Computed values

Formula & Space group & Case & Functional & Remark & Result \\
\hline
SiH2Cl2 adsorbed on a fluorinated MgO(111) surface with 13.1 F per nm² in bridging sites & - & coverage 1.09 per nm², intact & rev-vdW-DF2//r2SCAN+rVV10 & not checked against measurements & adsorption energy, defined as E(adsorbate/surface) − E(surface) − E(free adsorbate) -0.24 eV \\
silicon-rich hydrogenated amorphous silicon nitride (SiN:H) with 13% H (modelled as Si52N56H16) & - & reaction Si-H + H2 → Si-H + H2 of one molecule with one Si-H bond, at one 1.49 Å bond picked for a low transition state, with the attacked Si bonded to 1 H, 2 N and 1 Si, and the leaving H to 1 Si & r2SCAN+rVV10 & this method missed its lab check on reaction energies; the glass is a bond-switching model; an exchange, so it measures only a rearrangement of the glass & final-state energy relative to the free reactant molecule and pristine glass (by-product in the gas phase, negative if exoergic) 0.00 eV \\
AlI3 on Al/Ni-terminated NiAl(110) with 1.2 iPr-amd nm⁻² preadsorbed & - & 1.64 nm² cell, iPr-amd: N,N'-diisopropylacetamidinate & r2SCAN+rVV10//rev-vdW-DF2 & the same calculation in rev-vdW-DF2 missed its lab check on clean surfaces; a bond is so stretched that an adsorbate may be little more than its pieces; an adsorbed state may be short-lived; it may split as it lands & energy of adsorption (negative = exothermic) -2.28 eV \\
elementary step HCl* → Cl* + H* on the Si-terminated NbSi2(10-12) surface bearing 9.1 pre-adsorbed Cl per nm² & - & 1.53 nm² cell & harmonic transition-state theory on r2SCAN+rVV10//rev-vdW-DF2 & the same calculation in rev-vdW-DF2 missed its lab check on clean surfaces' barriers; the layer has a lower arrangement that the search missed; the surface itself rearranges; counts from the reactant's rearranged layer; the search may have missed a lower arrangement of the layer; may include a further rebuilding of the surface & log10 of the reactive uptake coefficient at 300 °C, excluding site blocking by the layer -9.0 \\
CuAl2 & I4/mcm, tetragonal & Mn_Cu-H_i pair, θ phase structure, 96-site supercell, 1.60 Å apart, sharing 3 host neighbours, H beside 3 Al & RPBE on rescaled r2SCAN geometries & not checked against measurements; the functionals find different magnetic states; may not be converged with the k-mesh & binding energy (positive for attraction) 0.100 eV \\
HfZrO4 & Pc, monoclinic & Mn-on-Hf substitution, polar orthorhombic phase, Hf and Zr in alternate (001) planes, charge 0, spin 3/2, about C1 symmetry, nucleus: O with 1 Mn at 2.05 Å, 2 Zr at 2.15 to 2.41 Å and 1 Hf at 2.29 Å, 2.05 Å from the atom with the most spin & r2SCAN on HSE06 geometries & in a test radical the isotropic part was over 25% off the all-electron value & ¹⁷O isotropic hyperfine coupling constant -0.06 MHz; ¹⁷O dipolar hyperfine coupling T (A∥ = a_iso + 2T) 2.11 MHz \\
a-In-Zn-O (cation ratio In:Zn = 1:3) & - & O atom (bonded to 2 In and 2 Zn; 2.63 Å from the defect) at an O vacancy (charge 0; the missing O was bonded to 1 In and 3 Zn; nearest metals Zn at 1.5 Å, Zn at 1.5 Å, In at 2.1 Å, Zn at 2.5 Å and Zn at 3.0 Å) & r2SCAN & such values missed their lab check; a learned potential made the glass; it may ionize in a larger cell & ¹⁷O C_Q 3.80 MHz; electric field gradient asymmetry parameter 0.58 \\
a shorted capacitor of tetragonal (P4mm) KNbO3 (001) between SrO-ended SrMoO3(001) electrodes & - & 17 cation planes thick, ending in NbO2, cubic perovskite SrMoO3 strained to fit the film, started as one domain, polarity named as it started, planes counted from the interface that the polarization points away from & r2SCAN+rVV10 & not checked against measurements; the film split into two opposed domains, so its polarization and field are only means & local density of states at the Fermi energy in cation plane 7 0.42 per eV per cation; local density of states at the Fermi energy in cation plane 8 0.0074 per eV per cation; local density of states at the Fermi energy in cation plane 9 0.73 per eV per cation; local density of states at the Fermi energy in cation plane 10 0.011 per eV per cation; local density of states at the Fermi energy in cation plane 11 0.90 per eV per cation; local density of states at the Fermi energy in cation plane 12 0.011 per eV per cation \\
abstraction reaction Si(OCH3)4 + Br → Si(OCH2)(OCH3)3 + HBr in the gas phase & - & - & collision-limit rate theory on r2SCAN-D4//ωB97X-D3(BJ) & no saddle was found, and the real rate may be far lower & common logarithm of an upper bound on the second-order rate coefficient in cm³ molecule⁻¹ s⁻¹ at 100 °C in the infinite-pressure limit -10.4; common logarithm of an upper bound on the second-order rate coefficient in cm³ molecule⁻¹ s⁻¹ at 200 °C in the infinite-pressure limit -9.8; common logarithm of an upper bound on the second-order rate coefficient in cm³ molecule⁻¹ s⁻¹ at 300 °C in the infinite-pressure limit -9.6; common logarithm of an upper bound on the second-order rate coefficient in cm³ molecule⁻¹ s⁻¹ at 400 °C in the infinite-pressure limit -9.5 \\
4H-SiC & - & Mg-on-Si substitution paired with interstitial F, on the quasi-cubic site of Si, net spin 1 μB at charge 0 and 0 μB at charge -1 & HISS & such values missed their lab check & vertical transition energy for radiative electron capture, initial charge state 0 1.68 eV; vertical defect-to-conduction-band transition energy, initial charge -1 2.90 eV; photon energy of vertical emission on hole capture at charge -1, if radiative 0.78 eV; vertical valence-band-to-defect transition energy, initial charge 0 2.00 eV \\
clean AlAs(110) & - & reaction AsH2C(CH3)3(g) → AsH2* + C(CH3)3* (dissociative adsorption; AsH2 goes to the As atom and C(CH3)3 to the Al atom) at two bonded surface atoms (bare Al and bare As), 1.36 nm² cell & r2SCAN+rVV10 & - & zero-point energy correction to the adsorption energy before reaction 0.03 eV; ΔZPE of reaction (separated reactants → product) -0.01 eV \\
monoclinic ZrO2 & - & C-on-O substitution paired with a C-on-O substitution, charge +1, at a 3-fold site of O, C1 symmetry, atom: the other of the defect's two C, with 1 C and 3 Zr as neighbours & r2SCAN & - & highest single-atom vibrational wavenumber with all other atoms frozen 1203 cm^-1; middle principal Einstein frequency of the atom with the rest of the lattice held fixed 439 cm^-1; Einstein wavenumber along the softest principal axis (all other atoms fixed) 403 cm^-1 \\
C_O + H near the interface of amorphous Al2O3 on amorphous InGa3Zn2O8 & - & 1.8 Å into the amorphous InGa3Zn2O8 from interface 1 & HSE06 & one site in one model; the passivant doesn't stay bonded at the defect & integrated spin density in charge state +5 0.00 μB \\
amorphous WO3 & - & reaction W-O + H2O → W-OH + H-O of one molecule with one W-O bond, at one 1.69 Å bond picked as typical, with the attacked W bonded to 5 O, and the leaving O to 1 W & r2SCAN on r2SCAN+rVV10 geometries & the same calculation in r2SCAN+rVV10 missed its lab check on reaction energies; a learned potential made the glass; its cells are open ones, with large voids; the search is unsure in glasses with a metal; the attacked bond doesn't fully break & reaction energy relative to the gas-phase molecule and the pristine glass (negative = exothermic) -0.08 eV \\
gaseous GaCl3(NMe3) & - & name: trichloro(trimethylamine)gallium & G0W0@ωB97X-D3(BJ)//ωB97X-D3(BJ) & not checked against measurements & BE of occupied level 8 (levels counted from the highest, degeneracies grouped) 14.6 eV; BE of occupied level 9 (levels counted from the highest, degeneracies grouped) 15.1 eV; BE of occupied level 10 (levels counted from the highest, degeneracies grouped) 15.5 eV; BE of occupied level 11 (levels counted from the highest, degeneracies grouped) 17.4 eV; BE of occupied level 12 (levels counted from the highest, degeneracies grouped) 18.2 eV; BE of occupied level 13 (levels counted from the highest, degeneracies grouped) 21.4 eV \\
α-cristobalite SiO2(101) with 4.9 single silanols per nm² & - & reaction Zn-O-H* + InMe3 → Zn-O-InMe2* + CH4 (next cycle's ligand exchange; following O-H* + ZnMe2 → O-ZnMe* + CH4 and then O-ZnMe* + H2O → O-Zn(OH)* + CH4; the grafted Zn is bonded to one O and one OH of the surface), 1.63 nm² cell & RPBE//r2SCAN+rVV10 & r2SCAN+rVV10 missed its lab check on barriers; a lower path may exist; other bonds change too & backward activation energy from the adsorbed product complex 1.54 eV \\
Al3Ti & I4/mmm, tetragonal & freestanding 3.21 nm thick membrane with (001) surface orientation, made, D022 structure, 15 atomic layers, both faces Al-terminated, 300 K, current along [110] & RPBE on rescaled r2SCAN geometries & not checked against measurements & ballistic Landauer conductance per unit width at μ − EF = -0.2 eV 18.7 G₀/nm; ballistic Landauer conductance per unit width at μ − EF = -0.1 eV 16.8 G₀/nm; ballistic Landauer conductance per unit width at μ − EF = +0.1 eV 15.3 G₀/nm; ballistic Landauer conductance per unit width at μ − EF = +0.2 eV 14.7 G₀/nm \\
self-trapped holes (a peroxide at charge +2) in amorphous Ga-Zn oxide (Ga:Zn = 1:1) & - & on atoms within a few Å of an O site at the top of the valence band, originally bonded to Ga at 1.99 Å, Zn at 2.00 Å, Zn at 2.04 Å, Ga at 2.05 Å, Fermi level at the conduction band minimum, against the perfect film & HSE06 (relaxed in HSE06) & a learned potential made the glass; not checked against measurements, and a related check on crystals missed; one site in one model & energy of formation for charge state +2 4.01 eV \\
second transition state in the aqueous cleavage of the Si-N bond of SiF2-NH in the ring SiF2NH(SiH2NH)3 (a cluster model of silicon nitride) by HF & - & 3 further explicit waters, etchant at 1 mol/L, associative path; at this point: H transfer & B3LYP-D4/C-PCM & - & internuclear distance of the scissile Si–N bond to the leaving group 1.790 Å; absolute value of the imaginary frequency 828 cm^-1 \\
dissociation of adsorbed CH3CHC into adsorbed CH2CHC and H on the Si/Ti-terminated Ti5Si3(0001) surface & - & - & rev-vdW-DF2 & the program warned about an electronic state; the barrier may be too low, as DFT didn't follow the whole path & C-H bond length in the transition state (breaking bond) 1.78 Å; modulus of the imaginary harmonic frequency of the transition structure on a rigid slab 413 cm^-1; q_ads(TS), net Bader charge -1.61 e; zero-point energy contribution to the forward activation barrier -0.16 eV \\
the aqueous cleavage of the Si-C bond of Si(OSiH3)2(OH)-CH3 (a cluster model of a low-k organosilicate) by OH⁻ with N(CH3)4⁺ & - & 3 further explicit waters, etchant at 1 mol/L, its parts already together, associative path & PBE0-D3(BJ)/SMD//B3LYP-D4 & this method missed its lab check & ΔG of the reactant complex vs. separated reactants (25 °C) -19.3 kJ/mol; activation free energy from the separated reactants to the first transition state (Si–O bond formation) at 25 °C 55.2 kJ/mol; Gibbs free energy of the intermediate (adduct) relative to the separated reactants at 25 °C 30.4 kJ/mol; Gibbs energy at 25 °C of the second transition state, where the Si–C bond is cleaved and hydrogen is transferred, referenced to infinitely separated reactants 127.5 kJ/mol; ΔGPC relative to isolated reactants (T = 25 °C) -96.3 kJ/mol \\
Al(CH3)F2 on the mixed aluminum/ruthenium-terminated RuAl (110) surface & - & - & optB88-vdW//rev-vdW-DF2 & the same calculation in rev-vdW-DF2 missed its lab check & energy of adsorption (negative = exothermic) -1.67 eV; formation energy w.r.t. Al(s) + CH4(g) + HF(g) + H2(g) -4.02 eV \\
O-precovered Ru(0001) (0.25 ML, hcp sites, 2×2) & - & N atom (bonded to H and 2 C, and to Ru of the surface; donating an H bond to O) of intact adsorbed HNEt2, coverage 0.99 per nm² & PBEsol ΔSCF on r2SCAN+rVV10 geometries & its lab check passed, but had no case like this & N 1s BE (vs. EF, one-point calibration to experiment) 399.35 eV \\
Sc–O bond cleavage by HF in the scandium silicate cluster model Sc(OH)2(H2O)-OSi(OH)3 in aqueous solution & - & 3 further explicit waters, etchant at 1 mol/L, a path on which the metal first binds the new group & PBE0-D3(BJ)/SMD//B3LYP-D4 & this method missed its lab check; the change with temperature is unreliable; the metal has fewer neighbors than in many solids, so may react far more easily than its film; the metal may hold too few waters; ωB97M-V's barriers on metals are below measured ones; forms with a further bridge, which can be much lower, were left out & log10 k (Eyring, per bond, k in s⁻¹, 80 °C, 1 M etchant) 4.9 \\
non-crystalline In–Ga–Zn oxide with [In]:[Ga]:[Zn] = 1:3:2 & - & Ga atom (bonded to 5 O at 1.86 to 2.10 Å), defect-free, quenched sample 6 & r2SCAN with semicore states & such values missed their lab check; a learned potential made the glass & C_Q (e²qQ/h) of ⁷¹Ga -18.2 MHz \\
amorphous Si3N4 with NH2 and NH (rearranged configuration) & - & one impact of a neutral 35 eV Ar atom, incident along the normal, aimed at a point 0.1 Å from the middle of the widest gap between the top atoms, on a line that passes 1.87 Å from H 2.1 Å below the top and 0.54 Å from N 3.1 Å below the top, slab at 0 K & r2SCAN molecular dynamics & the total energy wasn't well conserved; the slab is thin for this impact; one trajectory, not a mean; a learned potential made the glass & E_kin of the remaining atoms at the final time step (354 fs) 5.68 eV; increase in potential energy at the end of the 354 fs run 8.97 eV; cumulative energy removed by heat-bath damping at the end of the run (t = 354 fs) 19.55 eV \\
ZrS2 & P-3m1, trigonal & 1T polytype, in tension along [0001], other stresses relaxed & r2SCAN+rVV10 & - & gap between the layers (at 10% tensile strain) 3.540 Å; gap between the layers (at 12.5% tensile strain) 3.688 Å; gap between the layers (at 15% tensile strain) 3.836 Å \\
a free-standing (-111) film of 6 cation layers cut from monoclinic (P21/c) HfO2 & - & with 2 H2O taken up on each face, doped with 1 La for Hf and 1 interstitial H per 44 Å² cell, dopants in the outermost cation layer & PBEsol on r2SCAN+rVV10 geometries & not checked against measurements & ΔE_sol (host + hexagonal La2O3 + H2O → doped host + monoclinic HfO2) -0.643 eV per La \\
a-In-Zn-O (cation ratio In:Zn = 2:1) & - & O atom (neighbours In at 2.07 Å (which has 6 O), In at 2.14 Å (5 O), In at 2.23 Å (6 O), In at 2.33 Å (6 O)), defect-free, quenched sample 6, 1 eV broadening, energy scale calibrated to ZnO's measured peak & r2SCAN with half a core hole & such values missed their lab check; a learned potential made the glass & O K-edge XANES onset energy at σ = 0.25 Mb 531.50 eV; O K-edge XAS intensity-weighted average energy (IWAE, 528–548 eV) 538.53 eV; 1st peak energy in O K-XANES (of 2 peaks) 533.6 eV; O K-edge absorption peak energy (2nd of 2 peaks) 539.6 eV \\
Ru2Al3 & I4/mmm, tetragonal & Ta diffusion via vacancies, on Al's site, paired with a vacancy of Al & PBEsol on r2SCAN geometries & not checked against measurements; a lower, disordered structure isn't counted & impurity–vacancy binding energy (positive if attractive) 0.08 eV \\
β-phase PbF2(111) & - & reaction Pb* + 2 F* + HCOOH(g) → Pb vacancy + PbF(HCOO)(g) + HF(g) at a top Pb atom (originally bonded to 7 F), 1.35 nm² cell & rev-vdW-DF2//r2SCAN+rVV10 & r2SCAN+rVV10 missed its lab check on which materials etch; may include a rearrangement of the surface; the vacancy's form may be peculiar to r2SCAN+rVV10 & net reaction energy per atom removed 3.08 eV \\
I-adsorbed Al(100) (θ = 6.3 I/nm², initially adsorbate-free surface) & - & 1.27 nm² cell & rev-vdW-DF2//r2SCAN+rVV10 & a rebuilt layer, which a real surface needn't reach; r2SCAN+rVV10 missed its lab check on level shifts & WF 5.24 eV; shift in work function (ΔΦ) caused by the surface modification 0.80 eV \\